* U3Cu4Ge4 [Immm]: r2SCAN magnitude of the U spin magnetic moment with spin-orbit coupling 2.25 Bohr magnetons
* C2H6AuO2PS2 [P-1]: HSE06 computed electronic band gap 3.3 eV
* Mg5Ag4Ga [P4/mmm]: r2SCAN λ at the reflectance dip 630 nm, reflectance at the dip 76 %
* ordered AuI0.5Br0.5 [P2/c]: r2SCAN+rVV10 mean atomic volume 30 Å^3/atom